| Compound | Symmetry | Method | Remark | Mixing energy relative to Pb5SSe4 and Pb5TeSe4 in the C2/m structure [meV atom⁻¹] |
|---|---|---|---|---|
| Pb10TeSSe8 | P-1 | WC | doubtful: it includes the strain energy of another functional's geometry | 3.817 |